First-principles data

When neutral interstitial O (Oᵢ) in cubic ceria (24-atom supercell) is calculated with PBE, the maximum host-atom displacement Δr_max is 0.184 Å.

We ran PBE on neutral F at an interstitial site (Fᵢ) in Al₂GaInN₄ (No. 111) (32-atom supercell) and found that its maximum host-atom displacement Δr_max is 0.182 Å.

When neutral C at an interstitial site (Cᵢ) in B₂CoNi (No. 38) (24-atom supercell) is calculated with PBEsol, the maximum host-atom displacement Δr_max is 0.291 Å.

When neutral C at an interstitial site (Cᵢ) in AlB2-type titanium diboride (No. 191) (24-atom supercell) is calculated with r2SCAN, the maximum host-atom displacement Δr_max is 0.144 Å.

When a neutral O vacancy defect (VO) (site 1 of 2) in Ge₂HfO₈Zr (No. 82) (24-atom supercell) is calculated with PBE, the maximum host-atom displacement Δr_max is 0.324 Å.

When neutral H at an interstitial site (Hᵢ) in GeSi (No. 8) (32-atom supercell) is calculated with PBEsol, the maximum host-atom displacement Δr_max is 0.495 Å.

We ran PBE on a neutral Cd interstitial in Cd3S2Se (P3m1) (24-atom cell) and found that its maximum host-atom displacement Δr_max is 0.311 Å.

We ran PBE on neutral interstitial Ge (Geᵢ) in chalcopyrite zinc germanium arsenide (32-atom supercell) and found that its maximum host-atom displacement Δr_max is 1.702 Å.

We ran r2SCAN on neutral interstitial O (Oᵢ) in magnesium oxide (54-atom supercell) and found that its maximum host-atom displacement Δr_max is 0.697 Å.

We ran PBEsol on neutral O at an interstitial site (Oᵢ) in Mn₃Ni₂PtSb₃ (No. 156) (36-atom supercell) and found that its maximum host-atom displacement Δr_max is 0.402 Å.

When a neutral Ga interstitial in InGaNSb (R3m) (28-atom cell) is calculated with PBEsol, the maximum host-atom displacement Δr_max is 1.928 Å.

We ran r2SCAN on a neutral Co-on-Sb antisite defect (CoSb) in cobalt triantimonide (No. 204) (32-atom supercell) and found that its maximum host-atom displacement Δr_max is 0.275 Å.